First-principles data

r2SCAN gives an O atom (bonded to 2 In, 1 Ga and 1 Zn; to 1 In, 1 Ga and 1 Zn without the defect; 3.81 Å from the defect) at an O vacancy (charge 0; the missing O was bonded to 1 In, 1 Ga and 2 Zn; nearest metals In at 1.6 Å, Zn at 1.8 Å, Ga at 2.3 Å, Zn at 2.8 Å and Ga at 3.4 Å) in amorphous InGaZnO4 (cooled at 270 K/ps) (remark: such values missed their lab check; a learned potential made the glass) a NQCC C_Q for ¹⁷O of -3.20 MHz and a quadrupolar asymmetry of 0.49.
LAK on r2SCAN geometries predicts that an O atom (bonded to 3 In and 1 Ga; 2.89 Å from the defect) at an O vacancy (charge 0; the missing O was bonded to 2 In, 1 Ga and 1 Zn; nearest metals In at 1.7 Å, Zn at 1.9 Å, In at 2.5 Å, Ga at 2.6 Å and Zn at 3.5 Å) in amorphous InGaZnO_x (In/Ga/Zn molar ratio 4/2/3) (remark: such values missed their lab check; a learned potential made the glass; it may ionize in a larger cell; the sign means little, as η is near 1) has a NQCC C_Q for ¹⁷O of 2.92 MHz.
LAK on r2SCAN geometries gives an O atom (bonded to 3 In and 1 Zn; 2.78 Å from the defect) at interstitial H (charge -1; as a hydroxyl; nearest metals Ga at 2.5 Å, Zn at 2.7 Å, In at 2.7 Å, Zn at 3.1 Å and In at 3.2 Å) in amorphous InGaZnO_x (In/Ga/Zn molar ratio 4/1/1) (remark: such values missed their lab check; a learned potential made the glass; it may ionize in a larger cell; metals trap two of the electrons, and in HSE06 such forms are almost never as stable as charge +1) a NQCC C_Q for ¹⁷O of 3.63 MHz.
HSE06 on r2SCAN geometries gives an O atom (neighbours Ga at 1.78 Å (which has 3 O), Zn at 1.96 Å (4 O), Zn at 2.02 Å (4 O); 3.41 Å from the defect) at an O vacancy (charge +2; the missing O was bonded to 1 In, 1 Ga and 2 Zn; nearest metals Zn at 2.4 Å, In at 2.5 Å, Zn at 2.7 Å, Zn at 2.9 Å and Ga at 3.0 Å) in amorphous InGaZnO_x (In/Ga/Zn molar ratio 1/1/2) (remark: such values missed their lab check; a learned potential made the glass; includes a lasting rearrangement of the glass) a NQCC C_Q for ¹⁷O of 4.97 MHz and a quadrupolar asymmetry of 0.65.
LAK on r2SCAN geometries gives an O atom (bonded to 1 In, 1 Ga and 1 Zn; 3.19 Å from the defect) at an O vacancy holding one H (charge +1; as H on metal; the missing O was bonded to 3 In and 1 Ga; nearest metals In at 2.0 Å, In at 2.2 Å, In at 2.3 Å, Ga at 2.8 Å and Zn at 3.2 Å) in amorphous InGaZnO_x (In/Ga/Zn molar ratio 3/1/2) (remark: such values missed their lab check; a learned potential made the glass) a NQCC C_Q for ¹⁷O of 4.53 MHz.
HSE06 on r2SCAN geometries gives an O atom (neighbours Ga at 1.87 Å (which has 3 O), Ga at 2.00 Å (5 O), Ga at 2.01 Å (5 O), In at 2.42 Å (6 O); 2.38 Å from the defect) at an O vacancy holding one H (charge +1; as H on metal; the missing O was bonded to 3 Ga; nearest metals Ga at 1.7 Å, Ga at 2.0 Å, Ga at 2.2 Å, Ga at 3.5 Å and Ga at 3.5 Å) in amorphous InGaZnO_x (In/Ga/Zn molar ratio 1/3/2) (remark: such values missed their lab check; a learned potential made the glass) a NQCC C_Q for ¹⁷O of 3.64 MHz and a quadrupolar asymmetry of 0.84.
HSE06 on r2SCAN geometries gives an O atom (bonded to 1 In and 2 Ga at 1.82 to 2.11 Å) in amorphous InGaZnO_x (In/Ga/Zn molar ratio 2/1/1) (melt-quench model no. 3, without defects) (remark: such values missed their lab check; a learned potential made the glass) a NQCC C_Q for ¹⁷O of 3.59 MHz.
LAK on r2SCAN geometries predicts that an O atom (bonded to 2 Ga and 1 Zn; to 2 Ga and 2 Zn without the defect; 3.86 Å from the defect) at an O vacancy holding one H (charge +1; as H on metal; the missing O was bonded to 1 In and 2 Zn; nearest metals Zn at 1.8 Å, In at 2.0 Å, Zn at 3.0 Å, Zn at 3.1 Å and Ga at 3.1 Å) in amorphous InGaZnO_x (In/Ga/Zn molar ratio 1/1/4) (remark: such values missed their lab check; a learned potential made the glass) has a NQCC C_Q for ¹⁷O of 5.01 MHz.
LAK on r2SCAN geometries gives an O atom (bonded to 4 In; 3.47 Å from the defect) at interstitial H (charge -1; as H on metal; nearest metals In at 1.9 Å, In at 2.0 Å, Ga at 2.8 Å, Ga at 3.0 Å and In at 3.1 Å) in amorphous InGaZnO_x (In/Ga/Zn molar ratio 10/1/1) (remark: such values missed their lab check; a learned potential made the glass; usually not the lowest form at this charge) a NQCC C_Q for ¹⁷O of 2.16 MHz.
HSE06 on r2SCAN geometries gives an O atom (bonded to 1 In and 3 Zn; 3.07 Å from the defect) at an O vacancy (charge 0; the missing O was bonded to 4 Zn; nearest metals Zn at 1.5 Å, Zn at 1.9 Å, Zn at 2.2 Å, Zn at 2.3 Å and Zn at 3.3 Å) in amorphous In-Zn oxide (In:Zn = 1:3) (remark: such values missed their lab check; a learned potential made the glass; includes a lasting rearrangement of the glass) a NQCC C_Q for ¹⁷O of -1.02 MHz.
r2SCAN with semicore states predicts that an O atom (bonded to 3 In and 1 Zn at 1.98 to 2.34 Å) in amorphous ternary oxide containing indium and zinc in a mole ratio of 2 to 1 (melt-quench model no. 2, without defects) (remark: such values missed their lab check; a learned potential made the glass) has a NQCC C_Q for ¹⁷O of -1.75 MHz.